At the r²SCAN+rVV10 level, the reaction [C2H2N3]* + MoCl5 → Cl* + [C2H2N3]MoCl4 at a full inhibitor layer of 1,2,4-triazole (bound by triazole + OH* → C2H2N3* + H2O; 3.4 per nm²), less one molecule per cell, on amorphous SiO2 with 4.1 OH per 100 Å² of surface (1.45 nm² supercell) (remark: an unconfirmed saddle; one patch of a glass that a learned potential made; the slab has a lower form) shows a partial charge of the reacting Si atom at the transition state from Bader analysis of 3.29 e, a partial charge of the reacting Mo atom at the transition state from Bader analysis of 2.12 e and a partial charge of the reacting Cl atom at the transition state from Bader analysis of -0.73 e.
According to r²SCAN, a Ga atom (bonded to 4 O; 3.56 Å from the defect) at an O vacancy (charge +2; the missing O was bonded to 1 In and 2 Ga; nearest metals In at 2.1 Å, Ga at 2.3 Å, Ga at 2.5 Å, Ga at 2.6 Å and Ga at 3.5 Å) in amorphous In-Ga-Zn oxide (In:Ga:Zn = 2:3:1) (remark: such values missed their lab check; a learned potential made the glass) has a C_Q(⁷¹Ga) of 21.4 MHz and a ηQ of 0.80.
At the rev-vdW-DF2 level, AlMe2(OiPr) adsorbed on bare Ta(110) (0.81 intact molecules per nm²) (remark: at best metastable, as a reacted form is lower in r2SCAN+rVV10) shows a shortest interfacial O-Ta bond, adsorbate O to substrate Ta of 2.06 Å.
At the ωB97M-V//r²SCAN+rVV10 level, the reaction Al(acac)3* + 3 H* (on O) → Al vacancy holding 3 H + Al(acac)3(g) at a top Al atom (originally bonded to 3 O) on clean (0001) facet of α-Al2O3 (1.37 nm² surface cell) (remark: not checked against measurements; a state may be metastable; crowded by its periodic images) shows an etch product desorption energy of 4.79 eV.